Simulation summary

| Formula | Symmetry | Case | observed | Theory | Remark | Result |
|---|---|---|---|---|---|---|
| V7Ag | I4/mmm, tetragonal | - | - | PET-OMAD-S (machine-learned potential) | - | ΔE_f 0.13 eV atom⁻¹ |
| MgNi2O3 | C2/m, monoclinic | - | - | vdW-DF-cx | - | largest atomic spin magnetic moment 1.434 μB |
| La3AsS3 | P21/m, monoclinic | uniaxially strained by +0.8% along [001] | - | MACE-MPA-0+D3(BJ) (machine-learned potential) | - | strain energy 0.383 meV per atom; uniaxial stress (tension positive) 0.551 GPa |
| MoN | P63/mmc | +1.6% uniaxial strain along [1-100] | unstrained MoN (hexagonal, ordered, P63mc): band gap 0 eV (a metal, no gap) | DFT-PBEsol | - | calculated bandgap 0.00 eV |
| CO2 | P42/mnm | at 1 GPa | - | rVV10 | - | calculated bandgap 6.25 eV |
| Hf2VGe2 | P4/mbm, tetragonal | - | - | DFT-HSE06 | - | mean density of states in a window of roughly ±0.2 eV centred on E_F 0.350 states/eV per atom; C11 -1404 GPa; C12 1786 GPa; C13 102.9 GPa; C33 255.5 GPa; C44 124.9 GPa |
| PdInSb4 | P4/mmm, tetragonal | - | - | HSEsol | - | calculated bandgap 0.00 eV |
| C18H18Br2N2O2 | P-1, triclinic | external pressure of 1 GPa | - | PET-MAD-S 1.6+D3(BJ) (machine-learned potential) | without LO-TO splitting | top zone-centre optical mode 3419 cm-1 |